First-principles data

[r²SCAN+rVV10] AuCuF₄ (C2/m, no. 12): net moment = 0.00 μB per atom
[DFT (PBEsol)] ZnIrFe₂ (P4/mmm, no. 123): net moment = 1.47 μB per atom
[DFT (PBEsol)] NiPrB₂ (Amm2, no. 38): net moment = 0.00 μB per atom
[r2SCAN meta-GGA] TiCrNiAl (F-43m), -2.4% uniaxial strain along [001]: net moment = 1.25 μB per atom
[HSE06 hybrid DFT] NaLi2MoF6 (R-3), -1.5% uniaxial strain along [0001]: net moment = 0.30 μB per atom
[HISS] CuZn₂Au₃Ni₆ (C2/m, no. 12) (remark: doubtful: the cell isn't fully relaxed): net moment = 0.49 μB per atom
[DFT (PBEsol)] Co8AgPd (C2/m): net moment = 1.36 μB per atom
[r2SCAN meta-GGA] SnMnBaSb (Cmcm, no. 63): net moment = 1.05 μB per atom
[DFT (PBEsol)] InAu₂Ni (P4/mmm, no. 123), constrained to the PdAu₂In lattice: net moment = 0.00 μB per atom
[PBEsol+SOC] Co4Si (I4/m): net moment = 0.92 μB per atom
[vdW-DF-cx] B2 MnNi (Pm3̄m, no. 221): net moment = 2.18 μB per atom
[rVV10] vanadium disulfide (R3m, no. 160): net moment = 0.29 μB per atom
[BEEF-vdW] IrCo₃La₄Ge₄ (I4̄2m, no. 121): net moment = 0.13 μB per atom
[DFT (PBEsol)] RuPdF₆ (R3̄, no. 148), biaxially strained by +1% in the (0001) plane (remark: doubtful: two programs disagree under PBEsol): net moment = 0.00 μB per atom
[DFT (PBEsol)] AgCo₂Zr₂ (Immm, no. 71), biaxially strained by -0.75% in the (001) plane: net moment = 0.00 μB per atom
[WC] InPd₂Gd (Fm3̄m, no. 225), biaxially strained by +1% in the (001) plane: net moment = 1.79 μB per atom